DFT results

compound & space group & method & remark & result \\
\hline
zinc blende InBi(110) surface & - & r2SCAN & on (110), C next to In, O to Bi and In & barrier to splitting adsorbed CO2 in r2SCAN 1.95 eV; barrier to splitting gaseous CO2 in r2SCAN 1.809 eV; energy of CO2's fragments side by side in r2SCAN 1.61 eV; transition-state energy for splitting CO2 in r2SCAN 1.81 eV \\
Li$_2$NiMn(PO$_4$)$_2$ & No. 11 & r2SCAN+U & - & net moment 0.0 μB per atom \\
CaGe$_2$O$_5$ & No. 2 & DD-r2SCANH with spin-orbit coupling & - & excess of the least direct gap over the band gap by DD-r2SCANH 0.04 eV \\
Li12PtPa3Se16 & C2 & r2SCAN & - & volume 22 Å³ per atom \\
Mg$_{32}$WPt$_{16}$Sn$_{15}$ & No. 42 & r2SCAN & - & density 7.82 g/cm³ \\
PbCuO$_2$Cl & No. 63 & r2SCAN+rVV10 & - & density 6.47 g/cm³; energy above competing phases 34 meV/atom; cohesive energy 3.91 eV/atom \\
Ti$_3$Sn$_7$O$_{20}$ & No. 65 & r2SCAN & - & energy of formation -2.3 eV per atom \\
Ba7CdGa32O56 & C2 & HSE06 & - & calculated band gap 3.9 eV \\